First-principles data

| compound | symmetry | system | method | result |
|---|---|---|---|---|
| Y4IrSi3 | Pmm2 | - | r2SCAN | elastic constant (C44) 52.5 GPa; elastic constant (C55) 45.9 GPa; elastic constant (C66) 76.6 GPa |
| Cs2CaYbBi2 | P-4m2 | - | r²SCAN+rVV10 | mean Bader charge (Cs) 0.67 e; mean Bader charge (Ca) 1.35 e; mean Bader charge (Yb) 1.23 e; mean Bader charge (Bi) -1.97 e |
| Rb2HgTiS4 | Fddd | - | r²SCAN+rVV10 | mean electron effective mass 5.50 m_e |
| YIr | Pnma | - | r2SCAN | permittivity at 633 nm (ε1) 1.2; permittivity at 633 nm (ε2) 27 |
| Ca2MgAu3Zn4 | P-4m2 | - | r2SCAN | states at Fermi level with spin-orbit coupling 0.42 per eV per atom |
| Mn(OH)F | R3m | - | r²SCAN+U+rVV10 shifted to the HSE06 gap | onset of direct absorption at 1 per μm 4.59 eV; computed onset above band gap 0.57 eV; onset of direct absorption at 10 per μm 6.34 eV; direct absorption at 589 nm 0.00 per μm; efficiency of an ideal solar cell 0.5 μm thick by direct absorption 0.0 % |
| Mg8Cu2Al4Si7 | Pm | - | r2SCAN | formation energy 0.0 eV/atom |
| La2Ni3CuGe4 | P-4m2 | - | r2SCAN | plasma frequency 4.49 eV; rms Fermi velocity 5.36 ×10⁵ m/s; resistivity times mean free path 13.3 ×10⁻¹⁶ Ω m²; lowest plasma frequency 3.31 eV; highest plasma frequency 4.98 eV; resistivity times mean free path along best axis 10.8 ×10⁻¹⁶ Ω m² |
| Ca2MoF8 | C2/m | - | r²SCAN+U | nearest neighbours (Mo–F) 1.98 Å; nearest neighbours (Ca–F) 2.24 Å |
| La2Cu2Au | C2/m | - | r2SCAN | formation energy -0.4 eV/atom |
| GaCrAsO6 | P4_2nm | - | r²SCAN+U | mean Bader charge (Ga) 2.07 e; mean Bader charge (Cr) 2.12 e; mean Bader charge (As) 2.91 e; mean Bader charge (O) -1.18 e |
| lead selenide | Cm | - | r²SCAN+rVV10 | mean Bader basin volume (Pb) 27.1 Å³; mean Bader basin volume (Se) 32.4 Å³ |
| LaAgAl | P-62m | - | r2SCAN | electrons per atom (filled shells, La 5d) 2.3; band centre from the Fermi level (filled shells, La 5d) -2.05 eV; electrons per atom (filled shells, La 4f) 0.2; band centre from the Fermi level (filled shells, La 4f) -1.63 eV; electrons per atom (filled shells, Ag 4d) 9.7; band centre from the Fermi level (filled shells, Ag 4d) -5.55 eV |
| Y8NiIn3 | P6_3mc | - | r2SCAN | formation energy -0.5 eV/atom |
| YCu2Sb2O4Se2 | I4/mmm | - | r²SCAN+rVV10 | quadrupole coupling size (O) 4.79 MHz; highest NQR line (O) 1.29 MHz; field gradient Vzz (Se) -3.33 ×10²¹ V/m²; field gradient's asymmetry (Se) 0.00 |
| Rb2LiAgF6 | Fm-3m | - | r2SCAN | electrons per atom (filled shells, Rb 4p) 6.0; band centre from the valence band top (filled shells, Rb 4p) -7.45 eV; electrons per atom (filled shells, Ag 4d) 8.9; band centre from the valence band top (filled shells, Ag 4d) -3.66 eV; electrons per atom (filled shells, F 2p) 5.7; band centre from the valence band top (filled shells, F 2p) -2.14 eV |
| LaTaNbRu2 | I-4m2 | - | r2SCAN | mean Bader charge (La) 1.43 e; mean Bader charge (Ta) 0.89 e; mean Bader charge (Nb) 0.90 e; mean Bader charge (Ru) -1.61 e |
| Ba7Bi4O | C2/m | - | r²SCAN+rVV10 shifted to the HSE06 gap | refractive index at 589 nm (nearly perpendicular to the ab plane) 3.17; refractive index at 589 nm (along b) 3.22; refractive index at 589 nm (at 5° from a) 3.85 |
| Sc5Ni2As | I4/mcm | - | r2SCAN | interband ε2 (3 eV) 14; interband ε2 (5 eV) 7.7 |
| yttrium palladium bismuthide | P6_3mc | - | r2SCAN | electrons per atom (filled shells, Bi 6p) 3.7; band centre from the Fermi level (filled shells, Bi 6p) -3.62 eV |
| Mg4SnBi | C2/m | Mössbauer hyperfine parameters of 119Sn | r2SCAN | isomer shift against CaSnO3 or SnO2 (Sn) 1.75 mm/s; quadrupole splitting (Sn) -0.47 mm/s; field gradient Vzz (Sn) 5.51 ×10²¹ V/m²; field gradient's asymmetry (Sn) 0.46 |
| C10H12S4 | P-1 | - | r²SCAN+rVV10 | mean Bader charge (C) -0.12 e; mean Bader charge (H) 0.03 e; mean Bader charge (S) 0.23 e |
| La6Ag5In | Cmmm | - | r2SCAN | unscreened plasma energy of free electrons 3.23 eV; lowest plasmon 10.94 eV; plasmonic quality −ε1/ε2 at 633 nm 0.32; sunlight absorbed by an opaque piece 41 %; daylight through a 10 nm film 33 %; width of hyperbolic range 0.00 eV |
| CaYRhPt | P4mm | - | r2SCAN | nearest neighbours (Y–Rh) 2.90 Å; nearest neighbours (Y–Pt) 2.94 Å; nearest neighbours (Ca–Rh) 3.05 Å |